Simulation summary

AgCu₅I₆ (space group #6), [010] axis strained by +1.5%, remaining dimensions unchanged by PBE+D3+SOC → calculated lowest direct band-gap energy E_dir 1.094 eV
YScAlN3 (space group P3m1), on the lattice of YScGaN3 by RPBE → calculated lowest direct band-gap energy E_dir 1.639 eV